| compound | space group | case | theory | remark | result |
|---|---|---|---|---|---|
| loss of H⁺ from [HfF(OH)(H$_{2}$O)$_{5}$]²⁺ to form [HfF(OH)$_{2}$(H$_{2}$O)$_{4}$]⁺ in aqueous solution | - | - | PBE0-D3(BJ)/SMD//B3LYP-D4 with no outer waters and a literature proton hydration energy | the same calculation in ωB97M-V/SMD missed its lab check; the method's mean absolute error on like measurements is 4.1 log units | negative base-10 logarithm of the acid dissociation constant at 25 °C 1.0 |
| Si$_{0.5}$Ge$_{0.5}$(100) 2×1 with a single F bonded to each dimer atom | - | etch step F2(g) → F (on a further Ge) + F (on a further Si), with the surface's Ge-Si parted (the first reaction of F2 near the Si-Ge back bond of (*Ge)SiF3; once the site has reacted with 2 F2), at a site where one Ge atom starts bonded to Si at 2.36, Ge at 2.43, Ge at 2.44, Ge at 2.45 Å, 1.22 nm² cell | r²SCAN+rVV10 | one random arrangement of the alloy; the saddle may be that of another motion | ZPVE correction to the activation barrier from the adsorbed state -0.01 eV; ΔZPE of the transition state relative to the separated reactants 0.01 eV |
| model SiOCH: methylated a-SiO$_{2}$, 2.8 Si-CH$_{3}$ nm⁻², 1.4 OH nm⁻² | - | octylphosphonic acid adsorbed, 2.90 nm² supercell | HSE06-D3(BJ)//r²SCAN+rVV10 | not checked against measurements; one patch of a glass that a learned potential made; the slab may have a lower form | molecular E$_{ads}$, negative for exothermic adsorption -1.61 eV |
| fluorinated α-Al$_{2}$O$_{3}$(0001) with 10.2×10¹⁴ F/cm² | - | ligand transfer F* + AlCl(CH3)2 → Cl* + AlF(CH3)2, which hands Cl to a top Al atom (originally bonded to 2 O and 2 F), 1.37 nm² surface cell | r²SCAN+rVV10 | the starting site has a lower form | interatomic Cl-Al distance in the activated complex (bond made by the reaction) 2.14 angstrom; interatomic Al-F distance in the activated complex (bond made by the reaction) 1.77 angstrom; r(Al-Cl) at the TS, bond broken 3.01 angstrom; r(F-Al) at the TS, bond broken 1.82 angstrom; lower bound for the TS imaginary mode (magnitude) 84 1/cm |
| alpha-GaN | - | Au$_{i}$, ground-state structure at each charge state q | HSE06 | not checked against measurements | lowest eigenvalue of the elastic dipole tensor in charge state +2, with the Fermi level at the VBM (positive for lattice expansion) 27.6 eV; median eigenvalue of P$_{ij}$ for q = +2 and E$_{F}$ = E$_{v}$ (positive = lattice expansion) 28.5 eV; largest principal value of the elastic dipole tensor in charge state +2 with the Fermi level at the VBM (positive for lattice expansion) 37.0 eV |
| Ca-doped anatase TiO$_{2}$ with 1 Ca substituting for Ti and 1 oxygen vacancy per 12 formula units | - | most stable of the configurations considered, cell and ions relaxed without stress, Cm (No. 8), a ≤ b along the ideal anatase axes | PBEsol on r²SCAN+rVV10 geometries | not checked against measurements | average Born effective charge of O along the a axis -2.89 e; site-averaged b-axis Born effective charge of oxygen -3.07 e; mean O Born charge Z* parallel to the c axis -2.76 e |
| surface dissociation step HCN* + * → CH* + N* on Al/Rh-terminated RhAl(110) | - | - | RPBE//rev-vdW-DF2 | - | reaction barrier measured from the adsorbed reactant 1.82 eV; E$_{TS}$ relative to the gas-phase reactant 1.27 eV |
| amorphous oxide with a metal composition of In:Ga:Zn = 2:2:1 | - | In atom (bonded to 5 O; 2.73 Å from the defect) at interstitial H (charge +1; as a hydroxyl; nearest metals Zn at 2.5 Å, Zn at 2.6 Å, Ga at 2.7 Å, In at 2.7 Å and In at 2.9 Å) | r²SCAN | not checked against measurements; a learned potential made the glass; without the cell's charged background, about 0.2 eV higher per unit of positive charge; with the core hole its sign may differ | initial-state In 1s binding energy relative to the average for indium in the defect-free film 0.24 eV; initial-state contribution to the In 1s binding energy shift, referenced to the same atom with no defect present 0.33 eV |
| C | No. 227 | stretched along [111] with all other stress components relaxed to a constant 2 GPa hydrostatic tension, stress and strain in excess of their hydrostatic values | r²SCAN | - | dilatation at 13.8% applied strain in tension 12.6 %; dilatation at 15% applied strain in tension 13.2 % |
| α-quartz GeO$_{2}$ | - | Va$_{O}$-Va$_{O}$ pair, ground-state structure at each charge state q | HSE06 | the supercell may bias an open shell's anisotropy; not checked against measurements | slope of defect formation energy vs. (001) biaxial tensile strain, charge state -1, Fermi level at VBM 0 meV/%; minimum ∂E$_{form}$/∂ε over orientations, uniaxial tension along [100] with lateral relaxation, charge state -1, Fermi level at E$_{v}$ -1 meV/%; upper limit over orientations of the formation energy vs. tensile strain slope, uniaxial stress along [100], charge -1, Fermi energy at the valence band edge 3 meV/% |
| aqueous oxidation of the Si-Si bond of Si(OH)3-SiH2BH3⁻ (a cluster model of boron-doped silicon) by peracetic acid | - | single-step oxidation in 1 M etchant, 3 extra water molecules treated explicitly | r²SCAN-D4/SMD//B3LYP-D4 | this method missed its lab check | ΔG of the reactant complex vs. separated reactants (25 °C) 9.3 kJ mol⁻¹; Gibbs energy of the transition state relative to the separated reactants (2 Si-O bonds form, Si-Si breaks, O-O breaks and 2 H transfers, 25 °C) 43.0 kJ/mol; Gibbs free energy of the product complex relative to the separated reactants at 25 °C -531.5 kJ mol⁻¹ |
| Ga-doped layered hexagonal Al$_{0.75}$Sc$_{0.25}$N (16.7% of cation sites, layers held flat) | - | in-plane lattice fixed to that of wurtzite (0001) at -2% biaxial strain, one Al$_{28}$Sc$_{12}$Ga$_{8}$N$_{48}$ special quasirandom structure | r²SCAN+rVV10 | - | mean Bader net atomic charge on aluminum 2.52 e; mean Bader net atomic charge on gallium 1.70 e; mean Bader net atomic charge on scandium 1.85 e; mean Bader net atomic charge on nitrogen -2.21 e |
| hexafluoroacetylacetone (enol) adsorbed on hydroxylated monoclinic ZrO2(-111), with 4.5 bridging OH per nm² | - | coverage 0.75 per nm², reacted: split into C5HO2F6 (on Zr) and H (on O), 1 O-H bond opened | RPBE-D3//r²SCAN+rVV10 | not checked against measurements; other products may be lower | adsorption energy with surface reaction, referenced to the gas-phase molecule (exothermic negative) -1.46 eV |
| monoclinic Ga$_{2}$O$_{3}$ | - | Ti$_{i}$ | r²SCAN with HSE06 band edges | a lower state may be missing; an unsure finite-size correction | zero-phonon line energy E$_{ZPL}$ for capture of a hole by the defect with charge +3 3.07 eV; Franck–Condon relaxation energy on hole trapping by the +3 charge state 1.38 eV; mean energy of the phonons coupled to hole capture by a centre of charge +3 66 meV; ΔE$_{b}$ (classical, nonradiative hole capture, q = +3) 0.52 eV; PL FWHM (300 K, hole capture, initial charge +3) 0.77 eV |
| the reaction Si3H8* + Cl* → SiH3SiH2SiH2* + HCl* on Si-terminated C54-TiSi2(111) | - | - | harmonic transition-state theory on RPBE//rev-vdW-DF2 | - | log10 of the forward rate constant in s⁻¹ at 200 °C, per site at unit coverages 1.8; log10 of the forward rate constant in s⁻¹ at 300 °C, per site at unit coverages 3.9; log10 of the forward rate constant in s⁻¹ at 400 °C, per site at unit coverages 5.3; log10 k$_{b}$ (s⁻¹ per site, unit coverages) at 300 °C 7.2 |
| amorphous oxide of In and Ga in the atomic ratio 3:1 | - | O atom (bonded to 1 In and 2 Ga; 3.07 Å from the defect) at interstitial H (charge -1; as a hydroxyl; nearest metals In at 2.7 Å, In at 2.7 Å, In at 2.7 Å, Ga at 2.8 Å and In at 3.2 Å) | r²SCAN | such values missed their lab check; a learned potential made the glass; metals trap two of the electrons, and in HSE06 such forms are almost never as stable as charge +1; includes a lasting rearrangement of the glass | ¹⁷O quadrupole coupling C_Q (eQV_zz/h) 5.00 MHz; η$_{Q}$ 0.18 |
| O⁻ + SiF$_{3}$⁺ ion-pair channel of gas-phase SiF$_{3}$O under electron impact | - | - | B2GP-PLYP-D3(BJ)//ωB97X-D3(BJ) | not checked against measurements | E$_{th}$ (thermochemical, 0 K) 12.58 eV |
| Al(NMe2)3 adsorbed on hydroxylated monoclinic HfO2(-111), with 2.3 terminal OH and 2.3 bridging OH per nm² | - | molecular adsorbate, areal density 0.76 nm⁻² | rev-vdW-DF2//r²SCAN+rVV10 | not checked against measurements; counts from the monomer, though the vapour can be largely dimers | adsorption energy (negative if bound) -3.05 eV |
| the gas-phase dissociative ionization e⁻ + PH2Et → PH2 + C2H5⁺ + 2 e⁻ | - | - | r²SCAN-D4//ωB97X-D3(BJ) | not checked against measurements | E$_{th}$ (thermochemical, 0 K) 10.93 eV |
| fcc Ir(111)/TiN(111)/fcc Ir(111) junction with 7 atomic layers of Ti-terminated rock-salt TiN | - | stacking sequence from the bottom, 16:13:16 surface-cell match, coherency strain at most 0.5%, relative azimuthal rotation of close-packed rows between neighbours 14° then 14°, twin relationship between the leads | RPBE | the same calculation in r2SCAN missed its lab check; an idealized interface | W$_{a}$ of the upper Ir/TiN interface 4.97 J/m^2 |
| SiH$_{2}$Cl adsorbed on the Ni/Si termination of NiSi(111) | - | - | rev-vdW-DF2 | - | shortest bond between an Si atom of the adsorbate and an Si atom of the surface 2.35 angstrom; length of the Si–H bond in the adsorbed state 1.49 angstrom; length of the Si–Cl bond in the adsorbed state 2.09 angstrom |
| InGaZnO$_{4}$ (amorphous, quench rate = 270 K/ps) | - | O atom (neighbours Zn at 2.05 Å (which has 4 O), In at 2.13 Å (5 O), In at 2.14 Å (5 O), In at 2.24 Å (5 O)), defect-free quenched configuration #8 | HSE06 ΔSCF on r²SCAN geometries | not checked against measurements; a learned potential made the glass | E$_{B}$(O 1s) − ⟨E$_{B}$(O 1s, defect-free film)⟩ 0.79 eV |
| H-terminated Si(100)-(2×1), one H per surface dimer atom | - | reaction Hacac → C5H8O2* (in which the surface's Si-Si bond parts; Hacac = acetylacetone (enol)), cell footprint 1.18 nm², gas pressure set to 10 Pa | transition-state theory on r²SCAN+rVV10 | this method missed its lab check on sticking probabilities; with estimated vibrations | log10(A / s⁻¹) for the reaction from the adsorbed state at 250 °C 11.9; log10 k$_{fwd}$ (k$_{fwd}$ in s⁻¹, adsorbed reactant) at 250 °C -2.0 |
| bare, distorted (100) surface of cubic TaN | - | surface Ta atom (bonded to H and 4 N, and to Si of the adsorbate; 0.6 Å below the adsorbate-free surface's top heavy atom) beside reacted SiH3(NiPr2) (split into C6H16NSi (on N and Ta) and H (on Ta)), adsorption density 0.65 nm⁻² | RPBE ΔSCF on r²SCAN+rVV10 geometries | its lab check passed, but had no case like this; the thin slab distorts; the surface is metastable, as it has a lower form; the slab is probably too thin, so it may be 0.4 eV off; other products may be lower | XPS chemical shift of Ta 4f7/2 from the substrate component -0.81 eV |